DFT results

According to r2SCAN, the C_Si defect near the polar-face SiO₂/4H-SiC interface (depth 1.3 Å in a-SiO₂ from interface 2 with the C face (0001̄) of 4H-SiC, site with 4 O neighbours) (remark: one site in one model; involves a charge that breaks a bond of the interface's own; the same calculation in HSE06 missed its lab check) has an effective correlation energy U_eff at charge state 0 of 2.05 eV.
According to HSE06, Ir on Ga's site in CuAu-ordered GaAlAs2 [P-4m2] (an ordered alloy) has a nearest-neighbour Ir–As distance, charge state +2 of 2.36 Å, an Ir dopant offset from the lattice site at q = +2 of 0.05 Å, a nearest-neighbour Ir–As distance, charge state +1 of 2.38 Å, an Ir dopant offset from the lattice site at q = +1 of 0.05 Å, a nearest-neighbour Ir–As distance, charge state 0 of 2.39 Å and an Ir dopant offset from the lattice site at q = 0 of 0.02 Å.
At the r2SCAN level, boron trapped by the titanium vacancy in Ti₂N (dititanium nitride) [No. 136] (B coordinated by 1 N, vacancy formation energy included, B from B₂H₆ releasing H₂, removed Ti referenced to elemental Ti) (remark: not checked against measurements) shows an E_sol (no ZPE) of 4.31 eV and a ZPE-corrected solution energy of 3.96 eV.
According to r²SCAN ΔSCF on HSE06 geometries, an O atom (bonded to 2 Si at 1.61 to 1.65 Å with an angle of 162°; 4.6 Å from the defect's centre; 0.6 Å into the amorphous SiO2 from the interface) at a Si vacancy with added H (charge +1; 3.1 Å into the Si from the interface) in a stack of atomistic model 3 of SiO₂ on the (001) surface of silicon (remark: atoms' shifts narrowly missed their lab check; one small model of the interface; atoms move off their sites) has an O 1s CLS vs. the same atom with the defect absent of 1.01 eV.
According to DD-r²SCAN, a vacancy–H defect pair (V_O–Hᵢ) in monoclinic hafnium(IV) oxide [No. 14] (oxygen site having 3 hafnium neighbours, mean distance 2.08 Å, excess of spin-up over spin-down worth 1 μB at charge +2 and 0 μB at charge +1, charge +1 relaxed to a metastable form) (remark: one charge is never the lowest (negative U); the pair isn't bound at some charges; such values missed their lab check) has a full width at half maximum of the emission band at 0 K for electron capture at charge +2 of 0.47 eV.
According to HSE06 on r²SCAN geometries, an O atom (bonded to 2 In and 2 Ga; 2.85 Å from the defect) at interstitial H (charge -1; as H on metal; nearest metals Ga at 1.7 Å, Ga at 1.9 Å, In at 3.3 Å, Ga at 3.4 Å and Ga at 3.4 Å) in amorphous indium-gallium oxide (1:2 In:Ga) (remark: such values missed their lab check; a learned potential made the glass; usually not the lowest form at this charge) has a ¹⁷O quadrupolar coupling constant C_Q of -3.20 MHz.
At the ωB97M-V/SMD//B3LYP-D4 with no outer waters level, the aqueous [Ga(C₆H₅N₃)₂(H₂O)₄]³⁺ ion (octahedral, singlet, ligand bound by 2 ring N, protonated at ring N ×2; ligand, in any protonation state: benzotriazole) shows a HOMO energy of -9.553 eV, an energy of the lowest unoccupied molecular orbital (which may be diffuse) of -0.173 eV, a solvation energy from a continuum solvent model of -1575.7 kJ mol⁻¹ and a dipole moment relative to the centre of mass of 18.60 D.
According to PBEsol, the P42/nmc tetragonal polymorph of HfO₂ with 1.56% of the anion sites substituted by N and 1.56% by F (no applied stress or strain, modeled with a Hf₃₂O₆₂NF cell) (remark: not checked against measurements; the tetragonal cell has distorted in this method) has a minimum pseudocubic lattice parameter of 5.058 Å, a pseudocubic lattice parameter bpc, with apc ≤ bpc ≤ cpc of 5.081 Å and a largest pseudocubic lattice parameter of 5.185 Å.
According to PBEsol on HSE06 geometries, a S–vacancy defect pair (S_O–V_Si) in quartz (silicon(IV) oxide) [No. 154] (charge -1, spin 1/2, about C1 symmetry, nucleus: O with 1 Si at 1.58 Å, 2.22 Å from the atom with the most spin) (remark: this charge is never the stable one) has a ¹⁷O Fermi contact term of -115 MHz, an anisotropic ¹⁷O hyperfine coupling constant b (A∥ = a + 2b) of -41.4 MHz, a CQ(¹⁷O) of -4.74 MHz and a Voronoi atomic spin population ρ of 0.271 electrons.
According to HSE06 on r²SCAN geometries, an O atom (bonded to 2 In and 2 Zn; 2.72 Å from the defect) at interstitial H (charge -1; as H on metal; nearest metals In at 1.9 Å, Zn at 2.0 Å, In at 2.2 Å, In at 3.2 Å and In at 3.2 Å) in amorphous indium-zinc oxide (1:2 In:Zn) (remark: such values missed their lab check; a learned potential made the glass; usually not the lowest form at this charge) has a ¹⁷O quadrupolar coupling constant C_Q of 2.95 MHz.
At the BEEF-vdW on rev-vdW-DF2 geometries level, an ordered monolayer of the phosphonic acid C12H27O3P (R-PO(OH)2 → RPO3H* + ½ H2, R = dodecyl) on bare Cu(110) (remark: this kind of calculation missed its lab check) shows a most stable coverage by energy per molecule (among 3.19, 3.72 and 4.46) of 3.19 molecules/nm².
At the optB88-vdW//rev-vdW-DF2 level, the reaction CHCCH(CH)O* → CHCHO* + CHC* on Ir(100) (remark: not checked against measurements) shows a reaction energy at infinite separation of the adsorbed species of -0.74 eV.